We ran HSE06 on Hf on La's site next to interstitial H in hexagonal La2O3 (P-3m1) (charge -1, spin 1/2, about Cs symmetry, nucleus: La with 7 O at 2.34 to 2.76 Å, 3.75 Å from the atom with the most spin) (remark: hardly checked against measurements for such a metal; a lower, rearranged state exists; the cell is far too small for this state; the orbital term is left out, and may be large; the isotropic part lacks core polarization) and found that its isotropic part of the ¹³⁹La hyperfine tensor is 17.8 MHz and its anisotropic HF constant b of ¹³⁹La (defined by A∥ = a + 2b) is 5.38 MHz.